Computed values

IrCo2NiSi8 in R3m; DFT (PBE); density: 6.029 g/cm³; mean distance to the nearest neighbour: 2.321 Å; lattice constant a: 3.846 Å; lattice constant c: 38.27 Å; mean distance from the Ir site to its 8 nearest neighbours: 2.456 Å
RuCu2Al in Fm-3m; DFT (PBEsol); density: 8.435 g/cm³; mean distance to the nearest neighbour: 2.536 Å; lattice constant a: 5.857 Å; mean distance from the Ru site to its 8 nearest neighbours: 2.536 Å
Zr4MoN5 in R-3m; DFT (PBEsol); density: 7.742 g/cm³; mean distance to the nearest neighbour: 2.239 Å; lattice constant a: 3.197 Å; lattice constant c: 38.59 Å; mean distance from the Zr site to its 6 nearest neighbours: 2.264 Å
ZnAuGe2 in Pmn21; DFT (PBE); density: 8.964 g/cm³; mean distance to the nearest neighbour: 2.667 Å; lattice constant a: 4.015 Å; lattice constant b: 6.465 Å; lattice constant c: 5.818 Å; mean distance from the Zn site to its 10 nearest neighbours: 2.896 Å
SnZnSeTe in Pm; DFT (PBEsol); density: 5.792 g/cm³; mean distance to the nearest neighbour: 2.557 Å; lattice constant a: 4.257 Å; lattice constant b: 4.192 Å; lattice constant c: 6.337 Å; β of the conventional cell: 98.00 °
rock salt KCl; DFT (PBEsol); density: 2.030 g/cm³; mean distance to the nearest neighbour: 3.124 Å; lattice constant a: 6.248 Å; mean distance from the K site to its 6 nearest neighbours: 3.124 Å; vs experiment: density 1.98 g/cm³ (specific gravity), a = 6.3 Å (298 K)
In2NP in P-3m1; r²SCAN+rVV10; density: 6.882 g/cm³; mean distance to the nearest neighbour: 2.487 Å; lattice constant a: 3.416 Å; lattice constant c: 6.559 Å; mean distance from the In site to its 3 nearest neighbours: 2.400 Å
Ge2SiC in P-6m2, at a pressure of 6 GPa; rev-vdW-DF2; density: 5.047 g/cm³; mean distance to the nearest neighbour: 2.259 Å; shortest distance from Si to its first shell of neighbours: 2.300 Å; longest distance from Si to its first shell of neighbours: 2.300 Å; change in volume: -31.02 %
BiAlO3 in R3m; DFT (PBE); density: 8.170 g/cm³; mean distance to the nearest neighbour: 1.958 Å; lattice constant a: 5.421 Å; lattice constant c: 6.803 Å; mean distance from the Al site to its 6 nearest neighbours: 1.940 Å; vs experiment: BiAlO3 (perovskite, R3c): density 8.201 g/cm³ (from unit-cell volume)
CsNaF2 in R-3m; DFT (PBEsol); density: 4.273 g/cm³; mean distance to the nearest neighbour: 2.573 Å; lattice constant a: 3.717 Å; lattice constant c: 18.89 Å; mean distance from the Cs site to its 6 nearest neighbours: 2.885 Å
InAl3O6 in R3; DFT (PBEsol); density: 5.111 g/cm³; mean distance to the nearest neighbour: 1.898 Å; lattice constant a: 4.965 Å; lattice constant c: 13.32 Å; mean distance from the Al site to its 6 nearest neighbours: 1.936 Å
PrY in R-3m; DFT (PBE) (remark: not the ground state); density: 5.830 g/cm³; mean distance to the nearest neighbour: 3.579 Å; lattice constant a: 3.579 Å; lattice constant c: 17.70 Å; mean distance from the Pr site to its 12 nearest neighbours: 3.591 Å